First-principles data

Cu2ZnSnTe2Se2 [Fmm2] | r2SCAN+rVV10 | rms displacement at 298 K (Se, a): 0.103 Å | rms displacement at 298 K (Se, b): 0.109 Å | rms displacement at 298 K (Se, c): 0.104 Å
Co3 Fe1 [P-1] | r2SCAN + spin-orbit coupling | orbital moments (spins along [0.11 1 0.37], Fe): 0.052 μB | orbital moments (spins along [−0.49 0.11 1], Fe): 0.053 μB
S3 Se1 Sr4 [C2/m], Se_i, Δμ at the growth limit of lowest defect ΔH_f | r2SCAN+rVV10 with HSE06 band edges | formation energy with Fermi level in mid gap: 1.61 eV
Mn1 Rh1 Se4 Ti1 [Cm] | r2SCAN | rms displacement along one axis at 298 K (Mn): 0.106 Å | rms displacement along one axis at 298 K (Rh): 0.090 Å | rms displacement along one axis at 298 K (Ti): 0.091 Å | rms displacement along one axis at 298 K (Se): 0.089 Å
indium gallium zinc oxide [R3m], Hf_Ga, Δμ at the growth limit of lowest defect ΔH_f | r2SCAN with HSE06 band edges (remark: further charges may be stable) | formation energy with Fermi level at valence band top (charge +1): -1.91 eV | formation energy with Fermi level at valence band top (charge 0): 1.07 eV
Al1 F5 Ni1 [Immm] | r2SCAN+U shifted to the HSE06 gap | onset of direct absorption at 10 per μm: 8.29 eV
nickel hexacyanoplatinate [Fm-3m], T/K = 300 | r2SCAN | four phonon percent of heat carrying phonons scattering: 12 | tunnelling percent of conductivity: 4
Ca4 Mg1 Zn1 [F-43m] | r2SCAN | field gradient Vzz (Mg): -0.40 ×10²¹ V/m² | field gradient's asymmetry (Mg): 0.00 | quadrupole coupling size (Mg): 1.92 MHz | highest NQR line (Mg): 0.575 MHz
1L-BiOI contacted by Cu(110) | r2SCAN+rVV10 with HSE06 band edges (remark: this method failed a lab check: a barrier's change between two contacts, against spectra) | electron barrier: -0.722 eV
Cu1 P3 Si2 [Cc], As_Si, 4a (0.48, 0.08, 0.5) | DD-RSH-CAM | transition level above valence band (+1/0): 0.78 eV | transition level below conduction band (+1/0): 0.13 eV
Fe2 In1 La1 [Pmma] | r2SCAN + spin-orbit coupling | magnetic anisotropy constant: 0.91 MJ/m³ | magnetic anisotropy energy: 0.24 meV per magnetic atom | magnetic anisotropy field: 3.7 T | magnetic hardness parameter: 1.73 | bound on the energy product: 76 kJ/m³
wurtzite AlAs [P63mc], Ti on Al's site | DD-RSH-CAM | transition level above valence band (+1/0): 0.39 eV | transition level below conduction band (+1/0): 2.14 eV | transition level above valence band (0/-1): 1.60 eV | transition level below conduction band (0/-1): 0.94 eV
non-crystalline Sn–Ge–Te (11 at.% Sn, 28 at.% Ge and 61 at.% Te) | r2SCAN with HSE06's shift (remark: a learned potential made the glass; this method failed a lab check: Tauc gap, between like materials) | computed Tauc gap: 0.324 eV
rhombohedral GeSb2Te4(0001)/rhombohedral YOF(0001) interface | r2SCAN+rVV10 with HSE06 band edges (remark: this method missed its lab check) | conduction offset (film less substrate): -3.77 eV
AgCuIn2S4 [I-42m], Mn on Cu's site, in the growth that favours it most | r2SCAN with HSE06 band edges (remark: further charges may be stable) | formation energy with Fermi level in mid gap: 0.07 eV
Al1 Mn1 Si1 [Pnma], n-type carriers | HSE06 + spin-orbit coupling | Seebeck coefficient at 900 K (doping 1e+18 per cm³): -762 μV/K | Seebeck coefficient at 900 K (doping 1e+19 per cm³): -564 μV/K | Seebeck coefficient at 900 K (doping 1e+20 per cm³): -369 μV/K | Seebeck coefficient at 900 K (doping 1e+21 per cm³): -193 μV/K